{"compound": "Mo", "space_group": "Im3̄m", "system": "O interstitial, energetically preferred site, O with 6 neighboring Mo, referenced to O₂ gas", "method": "r²SCAN+rVV10 on rescaled r²SCAN geometries", "remark": "the same calculation in r2SCAN missed its lab check on heats of solution", "solution energy E_sol excluding zero-point energy [eV]": -0.30, "ZPE-corrected solution energy (ZPE from r2SCAN) [eV]": -0.29}
{"compound": "the gas-phase dissociative electron attachment e⁻ + RhCp(SMe2) → Rh(SMe2) + Cp⁻", "method": "B2GP-PLYP-D3(BJ)//ωB97X-D3(BJ)", "remark": "not checked against measurements; a ground state's spin is unsure", "thermochemical onset at 0 K [eV]": 1.39}